Computed values

NaAcSb2Se in P21/m was studied in r2SCAN+rVV10, where its cell volume per atom equals 28 Å3/atom.
Within HSE06, LiRhF4 in P2/c, monoclinic is found to have a theoretical band gap of 3.8 eV.